Simulation summary

[HSE06] rhombohedral La4AgZn2Al(10-10) in R-3m, 7.6 Å film: calculated band gap = 0.00 eV
[HSE06] hexagonal HfPdNiAl(11-20) in P63mc, 10.4 Å film (remark: doubtful: it includes the strain energy of another functional's geometry): surface energy = 2.03 J/m²
[r2SCAN] tetragonal Mn2CoZn(110) in P4mm, 6.0 Å film: density of states within about 0.2 eV of the Fermi level = 0.785 states/eV per atom, spin polarisation near the Fermi level = -20.63 %, largest spin moment on one atom = 3.800 μB
[HSE06] orthorhombic Ti3Ir2NiInAl2 in Amm2 (remark: doubtful: it includes the strain energy of another functional's geometry): formation energy = -0.83 eV per atom
[r2SCAN] rhombohedral Co4Ga3Sn in R-3m, substitutional Sb on the Sn site, 1 in 4: lattice constant a = 4.120 Å, lattice constant c = 20.50 Å, mean distance from the doped site to its 8 nearest neighbours = 2.537 Å, change in volume per atom = 0.143 %
[rev-vdW-DF2] monoclinic ZrTiTe4 in C2/m, two-dimensional crystal, 1 layer: formation energy = -0.69 eV per atom
[PBEsol] La3In2Ge, (10-10)-oriented film, about 9 Å thick (on the ordered crystal's own axes), with Ga for the outermost In: work function = 2.88 eV
[HSE06] monoclinic Y2GaSnGe in P21/m, substitutional Cd on the Ga site, 1 in 6: substitution energy = 1.12 eV
[PBEsol] tetragonal MnFe2Cd in P4/mmm, substitutional Mg on the Mn site, 1 in 8: substitution energy = -0.46 eV
[HSE06] monoclinic BaCuSn(110) in C2/m, 12.4 Å film: calculated band gap = 0.00 eV
[PET-OMat-S (machine-learned potential)] hexagonal Hf3IrAl3Si2 in P-62m: shear modulus (Hill average) = 66.50 GPa, Young's modulus (Hill average) = 172.8 GPa, elastic constant C11 = 207.1 GPa, elastic constant C12 = 107.0 GPa, elastic constant C13 = 106.6 GPa, elastic constant C33 = 236.3 GPa
[PBEsol] orthorhombic Sc5Bi in Cmmm: formation energy = -0.26 eV per atom